crystal & symmetry & theory & result \\
\hline
Co$_{2}$MnS$_{4}$ & P4$_{1}$22, no. 91 & r2SCAN & Co 3d projected DOS at the Fermi level (states/eV per Co atom) 0.56; Mn 3d projected DOS at the Fermi level (states/eV per Mn atom) 0.34; S 3p projected DOS at the Fermi level (states/eV per S atom) 0.15 \\
NiPdCu3 & P-1 & r2SCAN & Ni 3d projected DOS at the Fermi level (states/eV per Ni atom) 1.17; Pd 4d projected DOS at the Fermi level (states/eV per Pd atom) 0.32; Cu 3d projected DOS at the Fermi level (states/eV per Cu atom) 0.13 \\
Sc3Ru5Si2 & P4/mbm & r2SCAN & Sc 3d projected DOS at the Fermi level (states/eV per Sc atom) 0.44; Ru 4d projected DOS at the Fermi level (states/eV per Ru atom) 0.84; Si 3p projected DOS at the Fermi level (states/eV per Si atom) 0.25 \\
BaRuRhAs2 & I-4m2 & r2SCAN & Ba 5d projected DOS at the Fermi level (states/eV per Ba atom) 0.54; Ru 4d projected DOS at the Fermi level (states/eV per Ru atom) 0.51; Rh 4d projected DOS at the Fermi level (states/eV per Rh atom) 0.30; As 4s projected DOS at the Fermi level (states/eV per As atom) 0.022; As 4p projected DOS at the Fermi level (states/eV per As atom) 0.23 \\
La$_{2}$AgAu$_{3}$Zn$_{4}$ & P$\bar{4}$m2, no. 115 & r2SCAN & La 5d projected DOS at the Fermi level (states/eV per La atom) 1.38; La 4f projected DOS at the Fermi level (states/eV per La atom) 0.17; Ag 4d projected DOS at the Fermi level (states/eV per Ag atom) 0.051; Au 5d projected DOS at the Fermi level (states/eV per Au atom) 0.074; Zn 3d projected DOS at the Fermi level (states/eV per Zn atom) 0.009 \\
VGaAl$_{2}$ & I$\bar{4}$m2, no. 119 & r2SCAN & V 3d projected DOS at the Fermi level (states/eV per V atom) 0.59; Ga 4s projected DOS at the Fermi level (states/eV per Ga atom) 0.001; Ga 4p projected DOS at the Fermi level (states/eV per Ga atom) 0.026; Al 3p projected DOS at the Fermi level (states/eV per Al atom) 0.016 \\
Y5ZnGa2 & I4/mcm & r2SCAN & Y 4d projected DOS at the Fermi level (states/eV per Y atom) 0.89; Zn 3d projected DOS at the Fermi level (states/eV per Zn atom) 0.010; Ga 4s projected DOS at the Fermi level (states/eV per Ga atom) 0.024; Ga 4p projected DOS at the Fermi level (states/eV per Ga atom) 0.32 \\
SrMg$_{5}$Ir$_{2}$ & Immm, no. 71 & r2SCAN & Sr 4d projected DOS at the Fermi level (states/eV per Sr atom) 0.44; Ir 5d projected DOS at the Fermi level (states/eV per Ir atom) 0.33 \\
Ba3Zn4Sn2 & C2/m & r2SCAN & Ba 5d projected DOS at the Fermi level (states/eV per Ba atom) 0.63; Zn 3d projected DOS at the Fermi level (states/eV per Zn atom) 0.005; Sn 5s projected DOS at the Fermi level (states/eV per Sn atom) 0.012; Sn 5p projected DOS at the Fermi level (states/eV per Sn atom) 0.34 \\
Ni3N & P6322 & r2SCAN & Ni 3d projected DOS at the Fermi level (states/eV per Ni atom) 0.57; N 2p projected DOS at the Fermi level (states/eV per N atom) 0.23 \\
ScPt2Ga & I4/mmm & r2SCAN & Sc 3d projected DOS at the Fermi level (states/eV per Sc atom) 0.19; Pt 5d projected DOS at the Fermi level (states/eV per Pt atom) 0.12; Ga 4s projected DOS at the Fermi level (states/eV per Ga atom) 0.013; Ga 4p projected DOS at the Fermi level (states/eV per Ga atom) 0.18 \\
Fe$_{19}$Ge$_{12}$ & C2, no. 5 & r2SCAN & Fe 3d projected DOS at the Fermi level (states/eV per Fe atom) 0.61; Ge 4s projected DOS at the Fermi level (states/eV per Ge atom) 0.051; Ge 4p projected DOS at the Fermi level (states/eV per Ge atom) 0.23 \\
La$_{2}$MgNiBi & P4/mmm, no. 123 & r²SCAN+rVV10 & La 5d projected DOS at the Fermi level (states/eV per La atom) 0.76; La 4f projected DOS at the Fermi level (states/eV per La atom) 0.094; Ni 3d projected DOS at the Fermi level (states/eV per Ni atom) 0.13; Bi 6s projected DOS at the Fermi level (states/eV per Bi atom) 0.006; Bi 6p projected DOS at the Fermi level (states/eV per Bi atom) 0.10 \\
YPd$_{2}$Ga$_{4}$ & Pnma, no. 62 & r2SCAN & Y 4d projected DOS at the Fermi level (states/eV per Y atom) 0.51; Pd 4d projected DOS at the Fermi level (states/eV per Pd atom) 0.17; Ga 4s projected DOS at the Fermi level (states/eV per Ga atom) 0.067; Ga 4p projected DOS at the Fermi level (states/eV per Ga atom) 0.28 \\
NbSi & P2$_{1}$3, no. 198 & r2SCAN & Nb 4d projected DOS at the Fermi level (states/eV per Nb atom) 0.58; Si 3p projected DOS at the Fermi level (states/eV per Si atom) 0.19 \\
FePd$_{4}$Cu$_{5}$ & P4/mmm, no. 123 & r2SCAN & Fe 3d projected DOS at the Fermi level (states/eV per Fe atom) 0.97; Pd 4d projected DOS at the Fermi level (states/eV per Pd atom) 0.21; Cu 3d projected DOS at the Fermi level (states/eV per Cu atom) 0.16 \\